{"formula": "Sr2ZnAsSb", "sg": "P2_1/m, no. 11", "xc": "DFT (LDA)", "energy of formation [eV/atom]": -0.88}
{"formula": "Ir3PtSn8", "sg": "Pm-3m", "xc": "hybrid DFT (HSE06)", "computed band gap [eV]": 0.00}
{"formula": "HfZrCu", "sg": "P4/nmm, no. 129", "xc": "DFT (r2SCAN)", "phonon-limited resistivity at 300 K [μΩ cm]": 32.7}
{"formula": "TiNbW2N4", "sg": "Pmm2, no. 25", "xc": "DFT (r2SCAN)", "density of states within about 0.2 eV of the Fermi level [states/eV per atom]": 0.305}
{"formula": "ScZr2Al", "sg": "P4/mmm", "xc": "DFT (r2SCAN)", "elastic Debye temperature [K]": 323.7}
{"formula": "AlP3", "sg": "R-3m", "xc": "optPBE-vdW", "elastic constant C33 [GPa]": 92.22, "elastic constant C44 [GPa]": 22.13, "Poisson's ratio (Hill average)": 0.261, "longitudinal speed of sound in a polycrystal [km/s]": 6.419, "transverse speed of sound in a polycrystal [km/s]": 3.651, "elastic Debye temperature [K]": 464.3}
{"formula": "Rb3K3Hg3Te2Se", "sg": "Imm2, no. 44", "case": "at 2 gigapascals", "xc": "DFT (PBEsol)", "remark": "without LO-TO splitting", "top optical phonon [cm-1]": 135}
{"formula": "AlTlBi2", "sg": "I-42d", "xc": "PET-MAD-S 1.6 (machine-learned potential)", "remark": "without LO-TO splitting", "top optical phonon [cm-1]": 282}
{"formula": "LaLuY2O6", "sg": "Pm, no. 6", "case": "[100] axis strained uniaxially by -1%", "xc": "DFT (r2SCAN)", "longest distance from Y to its first shell of neighbours [Å]": 2.545, "mean transverse strain [%]": 0.264}
{"formula": "Ta3Mo5", "sg": "C2, no. 5", "xc": "DFT (LDA)", "remark": "doubtful: it includes the strain energy of another functional's geometry", "energy of formation [eV/atom]": -0.14}
{"formula": "La2YRu3Si6", "sg": "C2/m, no. 12", "xc": "hybrid DFT (HSE06)", "computed band gap [eV]": 0.00}
{"formula": "LiAgAl2Se3Te", "sg": "P1, no. 1", "xc": "DFT (PBEsol)", "bulk modulus [GPa]": 45}